Calculated properties

* D022 CrNi3: r2SCAN meta-GGA mass per unit volume 8.67 g cm⁻³, decomposition energy ΔEd (compound minus competing phases) 20 meV per atom, cohesive energy 4.34 eV/atom, N(EF) 1.00 per eV per atom
* BaZrO2 in P4/mmm, No. 123: r2SCAN meta-GGA mass per unit volume 6.13 g cm⁻³, decomposition energy ΔEd (compound minus competing phases) 88 meV per atom, cohesive energy 6.26 eV/atom, N(EF) 0.15 per eV per atom
* ScBi3As4 in P3m1: r2SCAN+rVV10 mass per unit volume 7.80 g cm⁻³, decomposition energy ΔEd (compound minus competing phases) 48 meV per atom, cohesive energy 3.40 eV/atom, N(EF) 0.16 per eV per atom
* RuPoBr6 in P-31c: r2SCAN+rVV10 mass per unit volume 5.32 g cm⁻³, decomposition energy ΔEd (compound minus competing phases) 41 meV per atom, cohesive energy 2.67 eV/atom
* CaMg3Te4 in P4/mmm, No. 123: r2SCAN+rVV10 mass per unit volume 4.69 g cm⁻³, decomposition energy ΔEd (compound minus competing phases) 55 meV per atom, cohesive energy 3.41 eV/atom
* PtCu2Al2 in I-42d: r2SCAN+rVV10 mass per unit volume 7.53 g cm⁻³, decomposition energy ΔEd (compound minus competing phases) 539 meV per atom, cohesive energy 4.44 eV/atom, N(EF) 0.41 per eV per atom
* TiNi6Si in Fm-3m, No. 225: r2SCAN meta-GGA mass per unit volume 8.13 g cm⁻³, decomposition energy ΔEd (compound minus competing phases) 50 meV per atom, N(EF) 0.25 per eV per atom
* aluminum phosphate in I-4, No. 82: r2SCAN+rVV10 mass per unit volume 2.28 g cm⁻³, decomposition energy ΔEd (compound minus competing phases) 21 meV per atom, cohesive energy 5.98 eV/atom [lab value: AlPO4 (berlinite (α-quartz type), P3121): density 2.618 g/cm³ (298 K, X-ray diffraction)]
* NiNb2N4 in P4_122, No. 91: r2SCAN meta-GGA mass per unit volume 6.05 g cm⁻³, decomposition energy ΔEd (compound minus competing phases) 98 meV per atom, cohesive energy 5.96 eV/atom
* CrMoN2 in P-3m1, No. 164: r2SCAN meta-GGA mass per unit volume 7.80 g cm⁻³, cohesive energy 5.31 eV/atom, N(EF) 0.318 per eV per atom
* SrCuMn2O5 in P2_1/c, No. 14: r2SCAN+U mass per unit volume 5.44 g cm⁻³, decomposition energy ΔEd (compound minus competing phases) 42 meV per atom
* LiCoPd2 in P-6m2, No. 187: r2SCAN meta-GGA mass per unit volume 8.46 g cm⁻³, decomposition energy ΔEd (compound minus competing phases) 143 meV per atom, cohesive energy 3.74 eV/atom, N(EF) 0.56 per eV per atom
* V3Se5 in P-1, No. 2: r2SCAN+rVV10 mass per unit volume 5.68 g cm⁻³
* Ni9Ge in P4/m, No. 83: r2SCAN meta-GGA mass per unit volume 9.30 g cm⁻³, decomposition energy ΔEd (compound minus competing phases) 35 meV per atom, cohesive energy 4.64 eV/atom, N(EF) 1.14 per eV per atom
* ScSbF6 in P2_1, No. 4: r2SCAN+rVV10 mass per unit volume 3.80 g cm⁻³, decomposition energy ΔEd (compound minus competing phases) 27 meV per atom, cohesive energy 4.91 eV/atom
* MnZrSe3 in R-3, No. 148: r2SCAN+rVV10 mass per unit volume 5.43 g cm⁻³, decomposition energy ΔEd (compound minus competing phases) 53 meV per atom, cohesive energy 4.77 eV/atom
* ordered Cs0.75Na0.25Au in I-43m, No. 217: r2SCAN meta-GGA mass per unit volume 6.81 g cm⁻³, decomposition energy ΔEd (compound minus competing phases) 110 meV per atom, cohesive energy 2.35 eV/atom
* AlGeBO5 in Pnnm, No. 58: r2SCAN meta-GGA mass per unit volume 4.08 g cm⁻³, cohesive energy 5.95 eV/atom
* Sr2MgIn2N4 in P2_1/c, No. 14: r2SCAN meta-GGA mass per unit volume 5.47 g cm⁻³, decomposition energy ΔEd (compound minus competing phases) 65 meV per atom, cohesive energy 3.81 eV/atom
* Te2S5 in P3_121, No. 152: r2SCAN+rVV10 mass per unit volume 3.67 g cm⁻³, decomposition energy ΔEd (compound minus competing phases) 49 meV per atom, cohesive energy 2.86 eV/atom
* BeAlBO4 in Pnma, No. 62: r2SCAN meta-GGA mass per unit volume 3.57 g cm⁻³, decomposition energy ΔEd (compound minus competing phases) 269 meV per atom, cohesive energy 6.24 eV/atom
* Ca2Cu5N3 in Pmm2, No. 25: r2SCAN meta-GGA mass per unit volume 5.55 g cm⁻³, decomposition energy ΔEd (compound minus competing phases) 44 meV per atom, cohesive energy 4.15 eV/atom, N(EF) 0.18 per eV per atom
* CrSi2O5 in C2/m, No. 12: r2SCAN+U+rVV10 mass per unit volume 2.66 g cm⁻³, decomposition energy ΔEd (compound minus competing phases) 86 meV per atom
* Li36Ni9Ge2O31 in C2, No. 5: r2SCAN+U mass per unit volume 3.29 g cm⁻³, decomposition energy ΔEd (compound minus competing phases) 54 meV per atom